Calculated properties

- NHNH/Pt(111): detailed balance with unit sticking on rev-vdW-DF2 (remark: this method missed its lab check on binding energies) log10 k_des (s⁻¹) at 200 °C 1.0, log10 k_des (s⁻¹) at 300 °C 3.9, log10 k_des (s⁻¹) at 400 °C 5.8
- SiF2/Ir(211): detailed balance with unit sticking on r2SCAN+rVV10//rev-vdW-DF2 (remark: the same calculation in rev-vdW-DF2 missed its lab check on binding energies) log10 k_des (s⁻¹) at 200 °C -24.7, log10 k_des (s⁻¹) at 300 °C -17.5, log10 k_des (s⁻¹) at 400 °C -12.4
- Al(acac)(CH3)2 on the Mo(321) surface, acac: acetylacetonate: detailed balance with unit sticking on RPBE//rev-vdW-DF2 (remark: the same calculation in rev-vdW-DF2 missed its lab check on binding energies; some starts fell apart, so it may be short-lived) log10 k_des (s⁻¹) at 200 °C 4.8, log10 k_des (s⁻¹) at 300 °C 7.5, log10 k_des (s⁻¹) at 400 °C 9.3
- H2O on the Co/Si-terminated (110) surface of CoSi2: detailed balance with unit sticking on rev-vdW-DF2 (remark: this method missed its lab check on binding energies) log10 k_des (s⁻¹) at 200 °C 10.1, log10 k_des (s⁻¹) at 300 °C 10.9, log10 k_des (s⁻¹) at 400 °C 11.3
- CH3NCH2 on the Al/Co-terminated (110) surface of CoAl: detailed balance with unit sticking on RPBE//rev-vdW-DF2 (remark: the same calculation in rev-vdW-DF2 missed its lab check on binding energies) log10 k_des (s⁻¹) at 200 °C 8.4, log10 k_des (s⁻¹) at 300 °C 10.0, log10 k_des (s⁻¹) at 400 °C 11.2
- SiCl3OC(CH3)(CHC(CH3)(O)) adsorbed on the Si termination of PtSi(011) (unit cell with b < a < c): detailed balance with unit sticking on r2SCAN+rVV10//rev-vdW-DF2 (remark: the same calculation in rev-vdW-DF2 missed its lab check on binding energies; a lower, chelated state may have been missed) log10 k_des (s⁻¹) at 200 °C -11.8, log10 k_des (s⁻¹) at 300 °C -6.4, log10 k_des (s⁻¹) at 400 °C -2.7
- BH2N(C(CH3)(NCH(CH3)2))(CH(CH3)2)/Co(0001): detailed balance with unit sticking on optB88-vdW//rev-vdW-DF2 (remark: the same calculation in rev-vdW-DF2 missed its lab check on binding energies) log10 k_des (s⁻¹) at 200 °C -3.7, log10 k_des (s⁻¹) at 300 °C 0.5, log10 k_des (s⁻¹) at 400 °C 3.4
- atomic I adsorbed on Si-terminated tetragonal WSi2(112): detailed balance with unit sticking on rev-vdW-DF2 (remark: this method missed its lab check on binding energies) log10 k_des (s⁻¹) at 200 °C -14.9, log10 k_des (s⁻¹) at 300 °C -9.9, log10 k_des (s⁻¹) at 400 °C -6.4
- SiI2 adsorbed on Si-terminated NbSi2(10-12): detailed balance with unit sticking on r2SCAN+rVV10//rev-vdW-DF2 (remark: the same calculation in rev-vdW-DF2 missed its lab check on binding energies; the surface itself rearranges; some starts fell apart, so it may be short-lived) log10 k_des (s⁻¹) at 200 °C -12.3, log10 k_des (s⁻¹) at 300 °C -7.2, log10 k_des (s⁻¹) at 400 °C -3.6
- Al(N(CH3)2)2I adsorbed on Al-terminated θ-CuAl2(001): detailed balance with unit sticking on rev-vdW-DF2 (remark: this method missed its lab check on binding energies) log10 k_des (s⁻¹) at 200 °C -9.1, log10 k_des (s⁻¹) at 300 °C -4.0, log10 k_des (s⁻¹) at 400 °C -0.5
- Si3H8 adsorbed on δ-Ni2Si(100) (b < a < c setting) with Ni termination: detailed balance with unit sticking on r2SCAN+rVV10//rev-vdW-DF2 (remark: the same calculation in rev-vdW-DF2 missed its lab check on binding energies; an adsorbate has partly split) log10 k_des (s⁻¹) at 200 °C -22.9, log10 k_des (s⁻¹) at 300 °C -15.6, log10 k_des (s⁻¹) at 400 °C -10.5
- Sc(acac)3 adsorbed on Al/Sc-terminated Al3Sc(111), acac: acetylacetonate: detailed balance with unit sticking on rev-vdW-DF2 (remark: this method missed its lab check on binding energies) log10 k_des (s⁻¹) at 200 °C -8.9, log10 k_des (s⁻¹) at 300 °C -3.4, log10 k_des (s⁻¹) at 400 °C 0.4
- cyclo[CH(SiI3)CHCHCHCH] on Ru/Si-terminated CsCl-type RuSi(110): detailed balance with unit sticking on optB88-vdW//rev-vdW-DF2 (remark: the same calculation in rev-vdW-DF2 missed its lab check on binding energies) log10 k_des (s⁻¹) at 200 °C 4.1, log10 k_des (s⁻¹) at 300 °C 6.8, log10 k_des (s⁻¹) at 400 °C 8.7
- CH3Cl on Al-terminated RuAl(100): detailed balance with unit sticking on rev-vdW-DF2 (remark: this method missed its lab check on binding energies) log10 k_des (s⁻¹) at 200 °C 11.1, log10 k_des (s⁻¹) at 300 °C 11.6, log10 k_des (s⁻¹) at 400 °C 11.9
- Al(CH3CH(CH2)CH3)Br2 adsorbed on Al-terminated Al3Ti(110): detailed balance with unit sticking on rev-vdW-DF2 (remark: this method missed its lab check on binding energies) log10 k_des (s⁻¹) at 200 °C -2.7, log10 k_des (s⁻¹) at 300 °C 0.9, log10 k_des (s⁻¹) at 400 °C 3.4
- CH3CH(CH3)NCCHNC(CH3)CH3 adsorbed on Co/Si-terminated CoSi(100): detailed balance with unit sticking on rev-vdW-DF2 (remark: this method missed its lab check on binding energies) log10 k_des (s⁻¹) at 200 °C -16.4, log10 k_des (s⁻¹) at 300 °C -9.8, log10 k_des (s⁻¹) at 400 °C -5.2